First-principles data

[HSE06@PBE] ordered In₀.₅Al₁.₅O₃ (space group #8), substitutional N on the O site (site 4 of 6), 5.56% N-doped: calculated largest eigenvalue gap in the neighborhood of the Fermi level = 2.759 eV, calculated HOMO-LUMO gap = 1.613 eV, M_tot per cell = 1 μ_B, largest local spin magnetic moment μ_spin = 0.219 μ_B
[GGA-PBEsol] Sb4Se3Te3 (space group C2/m), (010) surface, 8.3 Å film: EA = 4.08 eV